rhombohedral InAlSbBi(11-20) surface (No. 160), 9.2 Å film
functional: PET-OMat-S (machine-learned potential)
surface energy γ: 0.36 J/m^2

orthorhombic WMo$_2$(010) surface (No. 69), 9.0 Å film
functional: EAM (force field)
surface energy γ: 2.31 J/m^2

hexagonal Tl$_3$Pb(0001) surface (No. 194), 5.6 Å film
functional: PET-OMAD-S (machine-learned potential)
surface energy γ: 0.34 J/m^2

tetragonal V$_2$Al$_5$(100) surface (No. 127), 4.5 Å film
functional: PET-OMat-S (machine-learned potential)
surface energy γ: 1.92 J/m^2

PtCu2 (P-3m1), (11-20) surface, 4.0 Å film
functional: MEAM (force field)
surface energy γ: 1.68 J/m^2

monoclinic Ag$_3$In$_2$BiO$_6$(010) surface (No. 12), 5.1 Å film
functional: GGA-PBEsol
surface energy γ: 0.88 J/m^2

RuCoSi2 (P4/mmm), (110) surface, 8.1 Å film
functional: vdW-DF-cx
remark: doubtful: it includes the strain energy of another functional's geometry
surface energy γ: 1.61 J/m^2

orthorhombic MgPbS$_2$(010) surface (No. 59), 8.5 Å film
functional: GGA-PBE
remark: doubtful: it includes the strain energy of another functional's geometry
surface energy γ: 0.25 J/m^2

orthorhombic ordered Mg$_{0.8}$Cd$_{0.2}$O(010) surface (No. 71), 4.4 Å film
functional: PET-OMat-S (machine-learned potential)
surface energy γ: 0.69 J/m^2

Si2CGe (P3m1), (11-20) surface, 5.1 Å film
functional: GGA-PBE
remark: doubtful: it includes the strain energy of another functional's geometry
surface energy γ: 0.50 J/m^2

NdRh2Si2 (I4/mmm), (100) surface, 4.0 Å film
functional: GGA-PBEsol
surface energy γ: 2.02 J/m^2

trigonal CdZn$_2$SeTe$_2$(11-20) surface (No. 156), 6.4 Å film
functional: GGA-PBEsol
surface energy γ: 0.28 J/m^2